crystal, system, theory, germanium–selenium separation along the bond to the leaving group [angstrom]
GeH2(OH)-SeGeH3 (solvent: water), before any attack on the bond shown by the dash, B3LYP-D4/C-PCM, 2.374